Calculated properties

ordered CsCl<sub>0.2</sub>I<sub>0.8</sub> (Immm)
functional: PET-MAD-S 1.6 (machine-learned potential)
remark: without LO-TO splitting
top optical phonon: 105 cm-1

Mo4CuGa (I422)
functional: PET-OMat-S (machine-learned potential)
remark: without LO-TO splitting
top optical phonon: 308 cm-1